With DFT-r2SCAN, we obtain for K4Mo2O6S2·3H2O (C2/c) a bulk modulus of 23 GPa.